{"formula": "triclinic C6H4Cl4GaNSTe", "sg": "P-1", "xc": "r2SCAN+rVV10 shifted to the HSE06 gap", "n (λ = 589 nm, E at 32° to a)": 1.78, "principal refractive index at 589 nm (axis inclined 45° to c)": 2.46, "index of refraction at 49° to the b-axis for a wavelength of 589 nm": 3.51}
{"formula": "rhombohedral FrNiP3O9", "sg": "R32", "xc": "r2SCAN+U shifted to the HSE06 gap", "no(589 nm)": 1.58, "c-axis refractive index at 589 nm": 1.56}
{"formula": "monoclinic C9H13ClN2O6", "sg": "P21", "xc": "r2SCAN+rVV10 shifted to the HSE06 gap", "589 nm index of refraction with vibration direction approximately normal to (100)": 1.65, "index of refraction along b at a wavelength of 589 nm": 1.71, "principal refractive index at 589 nm (axis inclined 6° to c)": 1.92}
{"formula": "monoclinic Fe2VS3", "sg": "P21/m", "xc": "r2SCAN+rVV10 shifted to the HSE06 gap", "principal refractive index at 589 nm (axis inclined 38° to c)": 3.12, "n (λ = 589 nm, E at 46° to a)": 3.62, "index of refraction along b at a wavelength of 589 nm": 4.33}
{"formula": "orthorhombic KNa2CrO4", "sg": "I222", "xc": "r2SCAN+U shifted to the HSE06 gap", "n (E ∥ a, λ = 589 nm)": 1.80, "index of refraction along b at a wavelength of 589 nm": 1.75, "c-axis refractive index at 589 nm": 1.76}
{"formula": "monoclinic YIrO4", "sg": "P21/c", "xc": "r2SCAN shifted to the HSE06 gap", "index of refraction along b at a wavelength of 589 nm": 2.81, "n (λ = 589 nm, E at 33° to a)": 3.64, "principal refractive index at 589 nm (axis inclined 41° to c)": 4.04}
{"formula": "monoclinic PdP2O6", "sg": "C2/c", "xc": "r2SCAN shifted to the HSE06 gap", "principal refractive index at 589 nm (axis inclined 30° to c)": 1.62, "index of refraction along b at a wavelength of 589 nm": 1.75, "n (λ = 589 nm, E at 36° to a)": 1.77}
{"formula": "monoclinic RbLiSi2O5", "sg": "P21", "xc": "r2SCAN shifted to the HSE06 gap", "589 nm index of refraction with vibration direction nearly normal to (001)": 1.56, "index of refraction along b at a wavelength of 589 nm": 1.56, "n (λ = 589 nm, E at 6° to a)": 1.57}
{"formula": "orthorhombic CoInZrSe3", "sg": "Cmcm", "xc": "r2SCAN shifted to the HSE06 gap", "n (E ∥ a, λ = 589 nm)": 4.25, "index of refraction along b at a wavelength of 589 nm": 3.98, "c-axis refractive index at 589 nm": 3.95}
{"formula": "PtRhF6", "sg": "P-1", "xc": "r2SCAN shifted to the HSE06 gap", "index of refraction at 30° to the b-axis for a wavelength of 589 nm": 2.28, "n (λ = 589 nm, E at 40° to a)": 2.30, "principal refractive index at 589 nm (axis inclined 60° to c)": 2.48}
{"formula": "orthorhombic NaLaZr2O6", "sg": "Imm2", "xc": "r2SCAN shifted to the HSE06 gap", "n (E ∥ a, λ = 589 nm)": 2.05, "index of refraction along b at a wavelength of 589 nm": 2.06, "c-axis refractive index at 589 nm": 2.07}
{"formula": "monoclinic MgFeF5", "sg": "P21/c", "xc": "r2SCAN+U shifted to the HSE06 gap", "c-axis refractive index at 589 nm": 1.48, "refractive index along a* (λ = 589 nm)": 1.51, "index of refraction along b at a wavelength of 589 nm": 1.51}